Calculated properties

crystal & symmetry & case & functional & remark & result \\
\hline
K2HgGeTe4 & I-42m & - & HSE06 hybrid DFT & - & computed band gap 0.9 eV \\
ZrVFe & Amm2, No. 38 & (0 1 0) slab & r2SCAN meta-GGA & - & work function 3.8 eV \\
Tm$_3$Mg$_2$Pd$_3$ & P6$_3$/mcm, No. 193 & (10-10) slab & RPA, on RPBE's structures & - & adsorption energy of H in the RPA -0.62 eV; adsorption energy of CO in the RPA -1.88 eV; adsorption energy of H less that of CO in the RPA 1.26 eV \\
Ba$_3$Sn$_2$ & P4/mbm, No. 127 & - & r2SCAN meta-GGA & the magnetic order is undecided & largest atomic moment 0.08 μB; magnetisation 0.02 T; size of the spin polarisation at Fermi level 31 % \\
Hf3TaRu4 & P4/mmm & (111) surface & r2SCAN meta-GGA & - & surface energy 2.5 J/m2 \\
Rh$_4$GeAs$_3$ & Pm, No. 6 & - & r2SCAN meta-GGA & - & shear modulus 74 GPa; Young's modulus 194 GPa \\
LiLuS$_2$ & R-3m, No. 166 & - & r²SCAN+rVV10 & - & net magnetic moment 0.0 μB/atom \\
BaRu$_3$Sn$_6$ & Cmcm, No. 63 & - & r2SCAN meta-GGA & - & bulk modulus 73 GPa \\
MoB$_3$ & R-3m, No. 166 & (01-12) slab & r2SCAN meta-GGA & - & work function 5.4 eV \\
LiAu$_7$ & Fm-3m, No. 225 & - & r2SCAN meta-GGA & - & net magnetic moment 0.0 μB/atom \\
YInTe$_2$ & R-3m, No. 166 & - & r²SCAN+rVV10 & - & shear modulus 22 GPa; Young's modulus 54 GPa \\
V2SiO5 & I41/amd & element: Cu & HSE06 hybrid DFT & - & mean binding energy of Cu in the voids -2.39 eV; swelling on filling with Cu 9.7 %; computed band gap once filled with Cu 0.27 eV \\